Calculated properties

V_O with NH added, near the amorphous SiO2/amorphous InGaZnO4 interface, z = 0.3 Å into amorphous SiO2, with z = 0 at interface 1; HSE06 (remark: one site in one model; a metastable level; the passivant doesn't stay bonded at the defect; this method missed its lab check); transition level above valence band of amorphous InGaZnO4 (+1/0) 1.73 eV
the reaction O2* → 2 O* on Ir(111) precovered with 1.9 (Cp) per nm², 1.61 nm² cell; optB88-vdW//rev-vdW-DF2 (remark: not checked against measurements; an adsorbed state may be short-lived; the layer has a lower arrangement that the search missed); reaction energy (each species adsorbed separately) -2.24 eV
monoclinic zirconia in P2_1/c, No. 14, pair made of Y incorporated on the Zr sublattice and Nb incorporated on the Zr sublattice, charge -1, spin 1/2, about C1 symmetry, nucleus: O with 3 Zr at 2.16 to 2.27 Å and 1 Nb at 2.17 Å, 2.17 Å from the atom with the most spin; HSE06; principal ¹⁷O hyperfine value (smallest in size) 4.13 MHz; principal ¹⁷O hyperfine value (middle in size) -4.43 MHz; principal ¹⁷O hyperfine value (largest in size) 5.05 MHz; core-polarization part of the isotropic ¹⁷O hyperfine coupling 1.02 MHz
amorphous In-Zn-O with In:Zn = 2:1, O atom (bonded to 3 In and 1 Zn at 1.96 to 2.30 Å), undefected host, quenched structure no. 5; LAK on r2SCAN geometries (remark: such values missed their lab check; a learned potential made the glass; the sign means little, as η is near 1); quadrupole coupling C_Q of ¹⁷O 1.59 MHz
amorphous mixed oxide of indium, gallium and zinc in the atomic proportions 2:1:3, O atom (bonded to 1 Ga and 3 Zn at 1.86 to 2.08 Å), undefected host, quenched structure no. 5; LAK on r2SCAN geometries (remark: such values missed their lab check; a learned potential made the glass); quadrupole coupling C_Q of ¹⁷O -2.24 MHz
clean AlAs(001) with a c(4×4)β surface reconstruction, reaction AsH3(g) → AsH2* + H* (dissociative adsorption) at the two atoms of one dimer (bare As and bare As), centre dimer within its dimer block, A = 1.28 nm²; r2SCAN+rVV10 (remark: this method missed its lab check on barriers); activation barrier (from the adsorbed state) 1.63 eV; transition-state energy (relative to the separated reactants) 1.36 eV; overall barrier (largest rise from any state to a later one) 1.63 eV
rutile titanium dioxide in P4_2/mnm, No. 136, Tc incorporated on the Ti sublattice, charge 0, spin 3/2, about D2h symmetry, nucleus: Ti with 6 O at 1.93 to 2.00 Å, 3.57 Å from the atom with the most spin, mean of 4 alike; r2SCAN on HSE06 geometries (remark: hardly checked against measurements for such a metal; in a test radical the isotropic part was over 25% off the all-electron value); isotropic ⁴⁷Ti hyperfine coupling a -0.39 MHz; axial ⁴⁷Ti hyperfine coupling b (A∥ = a + 2b) -0.19 MHz
undercoordinated In with one dangling bond, two bonds to As and one to O near the interface of Al2O3-capped, In-terminated InAs(001), 0.5 Å deep in InAs, measured from interface 2, its cation-terminated (001) bottom face adjoining Al2O3; HSE06 (remark: one site in one model; this method missed its lab check); isotropic In-115 hyperfine coupling of the atom with the most spin (charge state 0) 5903.7 MHz
splitting of surface-bound SiHCl3 into surface-bound SiHCl2 and one chlorine adatom on the nickel/silicon-terminated (010) face of NiSi (b the shortest axis, c the longest); optB88-vdW//rev-vdW-DF2 (remark: not checked against measurements); reaction energy (each species adsorbed separately) -0.61 eV
hexagonal lanthanum oxide in P-3m1, No. 164, C incorporated on the O sublattice, total magnetization (μB): 2 for q = 0, 1 for q = -1; r2SCAN + one-dimensional multiphonon theory with HSE06 coupling (remark: the host also self-traps holes; from an extrapolated curve; other routes probably dominate; such values missed their lab check badly, and real capture can be far faster); direct multiphonon capture cross-section at 300 K (hole capture at charge -1) 1.9e-23 cm²
TiAlN2 in I4_1/amd, No. 141, He hopping between interstitial positions, along the slowest direction, in the (001) plane; r2SCAN + harmonic transition-state theory (remark: not checked against measurements; most of the impurity would be trapped at vacancies, so a measured diffusivity would be lower); log10 of the diffusivity in m²/s (100 °C) -11.5; log10 of the diffusivity in m²/s (400 °C) -9.4; log10 of the diffusivity in m²/s (800 °C) -8.5; activation energy of diffusion (Arrhenius slope at 400 °C) 0.33 eV; log10 of the diffusion prefactor D0 in m²/s (400 °C) -6.9
reaction Rh(EtCp)(cod)* + O* → Rh(cyclo[CCH2CH2CHCHCH2CH2CH])(EtCp)* + OH* on Rh(100), cod: 1,5-cyclooctadiene; r2SCAN+rVV10//rev-vdW-DF2 (remark: this method puts whole depositions too far uphill; an adsorbed state has a lower form, perhaps behind a barrier; an adsorbate's ring lies on the surface, and has nearly left its metal); reaction energy (each species adsorbed separately) -2.49 eV